First-principles data

PET-OMAD-S (machine-learned potential) gives In2CdTe2 [P21/m] a lowest optical phonon frequency at Γ (imaginary shown as negative) of 16.44 1/cm.
DFT (PBEsol) gives InBN2 [P-3m1] a lowest optical phonon frequency at Γ (imaginary shown as negative) of -552.5 1/cm.
PET-OMAD-S (machine-learned potential) predicts that Ge4SeTe3 [Cm] has a lowest optical phonon frequency at Γ (imaginary shown as negative) of 56.42 1/cm.
HSE06 hybrid DFT gives ScPtPd2 [P4/mmm] a lowest optical phonon frequency at Γ (imaginary shown as negative) of 123.5 1/cm.